At the DFT (LDA) level, the point defect Sb_Ge (site 1 of 4) in Sn2Si5Ge7 (I-4m2, no. 119) (substitution level 1/14) shows a substitutional energy of 0.93 eV.
At the DFT-r2SCAN level, the point defect Ru_Pt in PtTe (R-3m, no. 166) (substitution level 1/14) (remark: doubtful: it includes the strain energy of another functional's geometry) shows a substitutional energy of 1.42 eV.
At the DFT-PBEsol level, Be2Zn2TeS3 (Cm) shows a mean nearest-neighbour (NN) distance of tellurium for a coordination number of 4 of 2.478 angstrom and a mean nearest-neighbour (NN) distance of sulfur for a coordination number of 4 of 2.252 angstrom.
At the DFT-HSE06 level, a two-dimensional (2D) nanosheet of Mg2CoBr6 (P-31m, no. 162) (1L nanosheet) shows a calculated band gap Eg of 3.87 eV.
At the r2SCAN+rVV10 level, the point defect Y_W in wolframite-type NiWO4 (substitution level 1/4) (remark: not the ground state) shows a substitutional energy of 1.17 eV.
According to r2SCAN+D3(BJ), a two-dimensional (2D) nanosheet of MgSc2Br6 (C2/m, no. 12) (3-layer-thick film) has a cleaving energy of 0.24 J/m^2.
According to DFT-r2SCAN, a neutral Mg vacancy in MgGa5 (C2/m) (36-atom cell, Mg-rich) (remark: doubtful) has a defect formation energy of 0.55 eV.
At the r2SCAN+D3(BJ) level, Y2SSe2 (R3m, no. 160) shows a volume per atom of 27.3 Å3/atom.
According to DFT-r2SCAN, the neutral point defect Mo_Nb (next to 6 Nb and 2 W) in TaNb3W3Mo (R3m, no. 160) (simulation box of 32 atoms) has a density of states within about 0.4 eV of the Fermi energy of 0.667 states/eV per atom.
According to r2SCAN-L, BaSr2Mg2In2 (R-3m, no. 166) (remark: doubtful: it includes the strain energy of another functional's geometry) has a formation energy from the elements of -0.32 eV/atom.
According to PBEsol+DMFT, the point defect Cr_Fe in Cu3FeSe4 (P-43m, no. 215) (substitution level 1/4) has a highest long-lived on-site d-electron moment in the paramagnetic (PM) phase of 2.497 μB and a largest instantaneous d-shell moment m_inst of 2.790 μB.
At the PET-OMat-S (machine-learned potential) level, PbFCl-type DyOCl shows a volume per atom of 17.1 Å3/atom.
According to DFT-r2SCAN, the point defect Zr_Ta (next to 8 Ta) in Ta7Mo5 (Cmmm, no. 65) (substitution level 1/14) has a unit-cell parameter a of 6.527 angstrom, a unit-cell edge length b of 19.49 angstrom, a unit-cell edge length c of 3.219 angstrom, a mean dopant–neighbour distance over the 8 closest atoms of 2.887 angstrom and a relative variation of the volume per atom of 0.939 %.
According to DFT-HSE06, KFeAgF6 (C2) has a formation energy from the elements of -2.25 eV/atom.
At the DFT-PBEsol level, the point defect Sb_Pb in pyrite-type PbO2 (substitution level 1/8) (remark: doubtful) shows a substitutional energy of -2.48 eV.
At the WC level, the neutral point defect v_In (site 5 of 5) in ScIn5N6 (P3m1, no. 156) (simulation box of 36 atoms) shows a total spin moment per cell of 3 μB and a maximum site-projected spin moment of 0.756 μB.
According to DFT-HSE06, the (10-10) surface of KFeMo2O8 (P-3m1) (9.8 Å film) has a mean nearest-neighbor separation of 1.795 angstrom, a slab thickness between the outermost nuclei of 8.451 angstrom and a minimum interatomic distance of 1.607 angstrom.
According to DFT-PBEsol, Mn4CuAl5 (P4/mmm, no. 123) has a volume per atom of 12.7 Å3/atom.
According to MS-PBEl, the neutral point defect v_B in Ni2B (Fm-3m, no. 225) (B-rich limit, 24-atom supercell) has a defect formation energy of 2.46 eV.
At the r2SCAN+SOC level, a (11-20)-oriented TiTa2NbMo4 surface (R-3m, no. 166) (6.8 Å slab) (remark: doubtful: it includes the strain energy of another functional's geometry) shows a surface energy γ of 2.75 J/m^2.
At the DFT-r2SCAN level, the neutral point defect Au_i in Hf4AuS8 (I-4m2, no. 119) (simulation box of 26 atoms) shows a largest displacement of a host atom of 0.073 angstrom.
According to DFT (LDA), Y4Ni3Bi8 (P-4m2, no. 115) has a density of states within about 0.4 eV of the Fermi energy of 0.584 states/eV per atom.
According to DFT-HSE06, the neutral point defect Pd_Li (next to 4 Li and 4 Pd) in Li2PdSb (F-43m, no. 216) (simulation box of 32 atoms) has a density of states within about 0.4 eV of the Fermi energy of 0.278 states/eV per atom.
At the TM level, Mg3Ir2PtIn3 (P-62m, no. 189) shows a density of states within about 0.2 eV of the Fermi energy of 0.435 states/eV per atom.
At the DFT-PBEsol level, a (11-20)-oriented wurtzite MnTe surface (P63mc, no. 186) (8.9 Å slab) (remark: not the ground state) shows a surface energy γ of 0.35 J/m^2.
According to DFT-HSE06, the (11-20) surface of ZnBi2O6 (P-31m) (10.9 Å film) has an IP of 8.86 eV.
According to SOGGA, the neutral point defect v_Ag (site 2 of 2) in PdAg2 (Pnma, no. 62) (Pd-rich limit, 36-atom supercell) (remark: doubtful: it includes the strain energy of another functional's geometry) has a defect formation energy of 1.47 eV.
At the DFT-r2SCAN level, a (100)-oriented Mg2Cd3S4Se surface (Imm2, no. 44) (8.2 Å slab) shows an IP of 6.40 eV.
At the DFT-PBEsol level, a (110)-oriented Sr2MgSb2 surface (Cmc21, no. 36) (9.2 Å slab) shows an IP of 3.12 eV.
At the vdW-DF-cx+U level, Gd2BiO2 (I4/mmm, no. 139) shows a density of states within about 0.4 eV of the Fermi energy of 0.126 states/eV per atom, a spin polarization near EF of -0.84 % and a maximum site-projected spin moment of 6.851 μB.
At the vdW-DF3-opt1 level, Na2TlNbO4 (I-42m) shows a hole effective mass mh* harmonically averaged over directions of 1.968 m_e.
At the r2SCAN+rVV10 level, the neutral point defect C_i in Ta4CrFe3 (P4/mmm, no. 123) (simulation box of 32 atoms) shows a density of states within about 0.4 eV of the Fermi energy of 0.667 states/eV per atom, a spin polarization near EF of 16.62 %, a total spin moment per cell of 14.46 μB and a maximum site-projected spin moment of 1.827 μB.